We ran LDA on tetragonal HgNaCl2 [P4/mmm] and found that its average DOS within approximately ±0.2 eV of the Fermi level is 0.244 states/eV per atom and its average Fermi velocity is 6.945 10⁵ m/s.
We ran GGA-PBEsol on rhombohedral InScO3 [R32] and found that its conduction-band effective mass is 0.35 m0.
When trigonal CuLi2N [P3m1] (+4.5% uniaxial strain along [11-20]) is calculated with GGA-PBE, the cell volume per atom is 11.6 Å³/atom.
We ran PET-OMAD-S (machine-learned potential) on tetragonal Pb2SnCGe2 [I-4m2] (remark: without LO-TO splitting) and found that its top zone-centre optical mode is 402 cm-1.
We ran PET-OMAD-S (machine-learned potential) on trigonal AlGaIn4Sb6 [P3m1] and found that its frequency of the lowest Γ-point optical mode (negative values denote imaginary frequencies) is 23.26 cm-1.
When CuPt-ordered GaInSb2 is calculated with GGA-PBEsol (remark: without LO-TO splitting), the top zone-centre optical mode is 207 cm-1.
When a freestanding sheet of Sc2SeTe2 is calculated with LDA (remark: without LO-TO splitting), the top zone-centre optical mode is 258 cm-1.
We ran GGA-PBE on wurtzite AlSb [P63mc] (+1.2% biaxial strain in the (11-20) plane) (remark: doubtful) and found that its ⟨ε∞⟩ is 11.98 and its direction-averaged n(0) is 3.462. Experiment gives unstrained AlSb (zincblende, F-43m) an electronic permittivity of 9.88 (300 K) and a refractive index of 3.4 (at 785 nm).
When tetragonal Al2GaF9 [P4/mmm] (-1.5% uniaxial strain along [110]) is calculated with GGA-PBEsol, the calculated lowest direct bandgap is 5.671 eV.
We ran MACE-MPA-0 (machine-learned potential) on monoclinic NbTaY2O8 [C2] (-0.75% uniaxial strain along [001]) (remark: without LO-TO splitting) and found that its top zone-centre optical mode is 777 cm-1.
When ZrW2N3 [P-3m1] is calculated with optB88-vdW, the average DOS within approximately ±0.2 eV of the Fermi level is 0.456 states/eV per atom.
We ran GGA-PBE on hexagonal ZrWS2Te2 [P-6m2] (on the lattice of WReS2Te2) and found that its average DOS within approximately ±0.2 eV of the Fermi level is 0.698 states/eV per atom.
When B4 magnesium oxide is calculated with LDA, the calculated lowest direct bandgap is 3.301 eV. In the lab, MgO (Fm-3m) shows a band gap of 7.7 eV (direct, optical).
When CoRhNiAl3 [P3m1] is calculated with GGA-PBE (remark: doubtful: it includes the strain energy of another functional's geometry), the E_form is -0.71 eV/atom.
When orthorhombic PtSnS2Se2 [Imm2] is calculated with GGA-PBE, the E_form is -0.38 eV/atom.
We ran r²SCAN on trigonal Ge2SbGaTe5 [P3m1] (+1.2% uniaxial strain along [0001]) and found that its average DOS within approximately ±0.2 eV of the Fermi level is 0.272 states/eV per atom.
We ran GGA-PBEsol on a freestanding sheet of AlB3N2P2 (+3% biaxial strain in its plane) and found that its mean NN distance is 1.635 Å, its height difference Δz between the highest and lowest atoms is 3.229 Å, its minimum first-shell distance around B is 1.393 Å and its distance from B to its farthest first-shell neighbor is 1.750 Å.
When rhombohedral FeNiO3 [R32] is calculated with GGA-PBEsol, the calculated bandgap is 0.00 eV.
We ran GGA-PBEsol on orthorhombic InScN2 [Pmm2] (-0.75% biaxial strain in the (001) plane) and found that its distance from N to its farthest first-shell neighbor is 2.331 Å and its strain perpendicular to the (001) plane is 0.469 %.
When orthorhombic Ni3Pd5 [Cmm2] is calculated with EAM (force field), the GH is 47.30 GPa, the aggregate Young's modulus Y (VRH) is 129.9 GPa, the isotropic Poisson ratio (VRH) is 0.373, the aggregate compressional wave velocity VP is 4.649 km s⁻¹, the polycrystalline transverse sound velocity is 2.093 km s⁻¹ and the Debye temperature from elastic constants is 294.3 K.
When orthorhombic Al3YLu2O9 [Cmmm] is calculated with SevenNet-l3i5 (machine-learned potential) (remark: without LO-TO splitting), the top zone-centre optical mode is 830 cm-1.
We ran MACE-MPA-0 (machine-learned potential) on SnGeSe2 [Cm] (remark: doubtful; without LO-TO splitting) and found that its top zone-centre optical mode is 149 cm-1.
We ran HSE06@PBE on tetragonal lithium hydroxide (LiOH) [P4/nmm] (+1.5% uniaxial strain along [100]) and found that its calculated lowest direct bandgap is 6.105 eV.
We ran GGA-PBEsol on SnSi2Ge3 [C222] (-2% biaxial strain in the (001) plane) and found that its E_strained − E_unstrained is 7.791 meV atom⁻¹ and its average in-plane stress (tensile positive) is -2.666 GPa.